Computed values

When InAlS<sub>2</sub>Se (space group Cmc2<sub>1</sub>) is calculated with HSE06+D3, the cell length a is 3.839 angstrom, the unit cell dimension b is 19.88 angstrom, the cell parameter along the c axis is 6.184 angstrom, the ρ<sub>calc</sub> is 4.010 g/cc, the mean nearest-neighbour distance is 2.331 angstrom and the d<sub>min</sub>(Al–first shell) is 2.214 angstrom.